1. HfTaNbC3 (P3m1): WC density of states within about 0.2 eV of the Fermi level 0.280 states/eV per atom